DFT results

[DFT-r2SCAN] cubic Y2O3, zirconium-on-yttrium substitution, Y site (6 × O, 2.25–2.33 Å), q = -1 (remark: such values missed their lab check, which had only other elements): initial-state Y 3d binding-energy shift from the perfect crystal (one atom 3.5 Å from the defect's centre, the 3rd highest in value of 3 sorts there) = -0.44 eV, initial-state Y 3d binding-energy shift from the perfect crystal (one atom 3.5 Å from the defect's centre, the 2nd highest in value of 3 sorts there) = -0.28 eV, initial-state Y 3d binding-energy shift from the perfect crystal (mean over 3 atoms 3.5 Å from the defect's centre, the highest in value of 3 sorts there) = -0.17 eV, initial-state Y 3d binding-energy shift from the perfect crystal (mean over 2 atoms 3.6 Å from the defect's centre) = -0.37 eV, initial-state Y 3d binding-energy shift from the perfect crystal (one atom 3.7 Å from the defect's centre) = -0.20 eV, initial-state Y 3d binding-energy shift from the perfect crystal (one atom 3.8 Å from the defect's centre) = -0.18 eV